Computed values

When a Zn atom (bonded to 4 O; 2.91 Å from the defect) at interstitial H (charge -1; as H on metal; nearest metals Ga at 1.7 Å, Zn at 1.8 Å, Ga at 2.9 Å, Zn at 2.9 Å and Ga at 3.2 Å) in InGaZnO₄ in the amorphous state is calculated with r2SCAN (remark: not checked against measurements; a learned potential made the glass; usually not the lowest form at this charge; without the cell's charged background, about 0.2 eV higher per unit of positive charge; with the core hole its sign may differ), the initial-state chemical shift of the Zn 1s binding energy from its mean in the defect-free film is -0.11 eV and the Zn 1s binding energy shift in the initial-state approximation, relative to the same atom without the defect is -0.03 eV.